DFT results

Calculations on Pd5CuIn2 in Pbam, no. 55 with DFT (r2SCAN) yield a N(E_F) of 0.29 per eV per atom. Calculations on nickel (Ni) in P63/mmc, no. 194 with DFT (r2SCAN) yield a N(E_F) of 1.30 per eV per atom. Calculations on Y3SeO7 in C2221 with DFT (r2SCAN) yield a N(E_F) of 0.15 per eV per atom. With DFT (r2SCAN), we obtain for NbPt3Al2 in P4/mmm, no. 123 a N(E_F) of 0.46 per eV per atom. Calculations on Ta4VFe3 in Pmmm, no. 47 with DFT (r2SCAN) yield a N(E_F) of 0.84 per eV per atom. Calculations on PdAlTe4 in C2/m, no. 12 with r2SCAN+rVV10 yield a N(E_F) of 0.42 per eV per atom. Calculations on Yb2MnS4 thiospinel with DFT (r2SCAN) yield a N(E_F) of 0.73 per eV per atom. Calculations on Cr3CoN in Cmcm, no. 63 with DFT (r2SCAN) yield a N(E_F) of 0.68 per eV per atom.